orthorhombic W2Nb(100) slab (Cmmm, orthorhombic), 9.5 Å thin film | r2SCAN | average nearest-neighbor distance ⟨d_NN⟩ 2.632 Å | separation of the film's two opposite outermost atomic planes 8.025 Å | minimum nearest-neighbour distance 2.445 Å
trigonal Y3As2Bi(10-10) slab (P-3m1, trigonal), 7.2 Å thin film | r2SCAN | average nearest-neighbor distance ⟨d_NN⟩ 2.745 Å | separation of the film's two opposite outermost atomic planes 5.731 Å | minimum nearest-neighbour distance 2.666 Å
tetragonal Al2Rh2Ca(100) slab (P4/nmm, tetragonal), 6.4 Å thin film | r2SCAN | average nearest-neighbor distance ⟨d_NN⟩ 2.539 Å | separation of the film's two opposite outermost atomic planes 4.335 Å | minimum nearest-neighbour distance 2.378 Å
Pt3S2Se2Te2 (Cm), (010) surface, 7.7 Å film | PBEsol | average nearest-neighbor distance ⟨d_NN⟩ 2.404 Å | separation of the film's two opposite outermost atomic planes 6.722 Å | minimum nearest-neighbour distance 2.248 Å
tetragonal CuNiCo(110) slab (P4mm, tetragonal), 5.2 Å thin film | PBEsol | average nearest-neighbor distance ⟨d_NN⟩ 2.408 Å | separation of the film's two opposite outermost atomic planes 3.484 Å | minimum nearest-neighbour distance 2.356 Å
tetragonal Ru5WSc4(101) slab (P4/mmm, tetragonal), 12.3 Å thin film | r2SCAN | average nearest-neighbor distance ⟨d_NN⟩ 2.623 Å | separation of the film's two opposite outermost atomic planes 11.58 Å | minimum nearest-neighbour distance 2.383 Å
triclinic AlInSe2(010) slab (P-1, triclinic), 5.0 Å thin film | PBEsol | average nearest-neighbor distance ⟨d_NN⟩ 2.562 Å | separation of the film's two opposite outermost atomic planes 2.998 Å | minimum nearest-neighbour distance 2.392 Å
monoclinic KCl2(010) slab (C2/m, monoclinic), 8.7 Å thin film | HSE06 | average nearest-neighbor distance ⟨d_NN⟩ 2.611 Å | separation of the film's two opposite outermost atomic planes 6.898 Å | minimum nearest-neighbour distance 2.012 Å
monoclinic Zr6N5(110) slab (C2/m, monoclinic), 9.3 Å thin film | r2SCAN | average nearest-neighbor distance ⟨d_NN⟩ 2.167 Å | separation of the film's two opposite outermost atomic planes 8.257 Å | minimum nearest-neighbour distance 2.076 Å
cubic NbNa3Se4(001) slab (I-43m, cubic), 7.4 Å thin film | HSE06 | average nearest-neighbor distance ⟨d_NN⟩ 2.618 Å | separation of the film's two opposite outermost atomic planes 7.672 Å | minimum nearest-neighbour distance 2.376 Å
AgCu5 (Cmmm), (010) surface, 21.9 Å film | r2SCAN | average nearest-neighbor distance ⟨d_NN⟩ 2.550 Å | separation of the film's two opposite outermost atomic planes 20.09 Å | minimum nearest-neighbour distance 2.503 Å
orthorhombic Cd2MgS2Se(100) slab (Imm2, orthorhombic), 4.1 Å thin film | HSE06 | average nearest-neighbor distance ⟨d_NN⟩ 2.434 Å | separation of the film's two opposite outermost atomic planes 4.635 Å | minimum nearest-neighbour distance 2.361 Å
tetragonal La2AsSb(110) slab (P4/mmm, tetragonal), 15.7 Å thin film | r2SCAN | average nearest-neighbor distance ⟨d_NN⟩ 3.120 Å | separation of the film's two opposite outermost atomic planes 13.12 Å | minimum nearest-neighbour distance 3.001 Å
InGeTe3 (P-31m), sheet, 2 layers | r2SCAN+D3(BJ) | average nearest-neighbor distance ⟨d_NN⟩ 2.628 Å | vertical distance between the top and bottom atoms 11.02 Å | avg. interlayer spacing 7.218 Å
TiTaMo2 (Cmcm), (001) surface, 4.5 Å film | r2SCAN | average nearest-neighbor distance ⟨d_NN⟩ 2.627 Å | separation of the film's two opposite outermost atomic planes 2.106 Å | minimum nearest-neighbour distance 2.626 Å
orthorhombic MnSbS2Cl(010) slab (Pnma, orthorhombic), 5.7 Å thin film | r2SCAN (remark: not the ground state) | average nearest-neighbor distance ⟨d_NN⟩ 2.402 Å | separation of the film's two opposite outermost atomic planes 3.882 Å | minimum nearest-neighbour distance 2.288 Å
orthorhombic TlAg2AsS4(010) slab (I222, orthorhombic), 6.8 Å thin film | r2SCAN | average nearest-neighbor distance ⟨d_NN⟩ 2.402 Å | separation of the film's two opposite outermost atomic planes 6.135 Å | minimum nearest-neighbour distance 2.155 Å
tetragonal AlInSb2(100) slab (P-4m2, tetragonal), 11.2 Å thin film | HSE06 | average nearest-neighbor distance ⟨d_NN⟩ 2.723 Å | separation of the film's two opposite outermost atomic planes 9.727 Å | minimum nearest-neighbour distance 2.629 Å
cubic GaZnPdRh(110) slab (F-43m, cubic), 17.0 Å thin film | r2SCAN | average nearest-neighbor distance ⟨d_NN⟩ 2.569 Å | separation of the film's two opposite outermost atomic planes 15.26 Å | minimum nearest-neighbour distance 2.490 Å
SrPtSb (P-6m2), (11-20) surface, 11.3 Å film | r2SCAN | average nearest-neighbor distance ⟨d_NN⟩ 2.811 Å | separation of the film's two opposite outermost atomic planes 9.601 Å | minimum nearest-neighbour distance 2.553 Å
monoclinic RuHf2Si2(010) slab (C2/m, monoclinic), 8.0 Å thin film | r2SCAN | average nearest-neighbor distance ⟨d_NN⟩ 2.490 Å | separation of the film's two opposite outermost atomic planes 6.665 Å | minimum nearest-neighbour distance 2.311 Å
monoclinic PtHfSi(010) slab (P21/m, monoclinic), 7.8 Å thin film | r2SCAN | average nearest-neighbor distance ⟨d_NN⟩ 2.530 Å | separation of the film's two opposite outermost atomic planes 6.263 Å | minimum nearest-neighbour distance 2.384 Å
hexagonal InMo4GeC2(11-20) slab (P-6m2, hexagonal), 4.7 Å thin film | r2SCAN | average nearest-neighbor distance ⟨d_NN⟩ 2.211 Å | separation of the film's two opposite outermost atomic planes 3.389 Å | minimum nearest-neighbour distance 1.996 Å
MoTiC, slab model of the (110) surface, roughly 8 Å in thickness, outermost Ti sites occupied by Hf | PBEsol | average nearest-neighbor distance ⟨d_NN⟩ 2.053 Å | vertical distance between the top and bottom atoms 6.294 Å | nearest-neighbor distance between a substituted site and the rest of the film 2.117 Å